prereaction complex for gas-phase formation of RhH(SiCl3)Cl(PF3) from RhCl(PF3) and SiHCl3 by oxidative addition (OA), triplet state by r2SCAN-D4//ωB97X-D3(BJ) (remark: not checked against measurements) -> enthalpy relative to the separated reactants at 298 K -51.0 kJ/mol
aqueous-phase reaction of H2O with SiH(SiH3)2-SiH3 (Si cluster model) that breaks the Si-Si bond, 1 further explicit water, in pure water, direct path with no adduct by r2SCAN-D4/SMD//B3LYP-D4 (remark: this method missed its lab check; a structure keeps a stray imaginary mode) -> relative free energy of the transition state with respect to the separated reactants, Si-O forms, Si-Si breaks and H transfers, 25 °C 159.2 kJ/mol
hydroxylated monoclinic HfO2(-111), with 2.3 terminal OH and 2.3 bridging OH per nm², band of the bend of OH bonded to Hf (one mode per cell) at the reacting site before the step O-H* + O-MoO2Cl* → (O)2MoO2* + HCl (earlier: MoO2Cl2 binds at O-H and loses Cl as HCl), 1.3 nm² cell by r2SCAN+rVV10 (remark: not checked against measurements; other bonds also changed, which the equation doesn't show) -> absolute IR intensity A per cell (E-field perpendicular to the surface) 19 km/mol
zinc oxide (ZnO), complex formed by In on the Zn site and Cu on the Zn site (In(Zn)–Cu(Zn)), charge +1, spin 1/2, about C1 symmetry, nucleus: Zn with 4 O at 1.94 to 2.00 Å, 3.34 Å from the atom with the most spin by r2SCAN on HSE06 geometries -> Voronoi atomic spin population ρ 0.000 electrons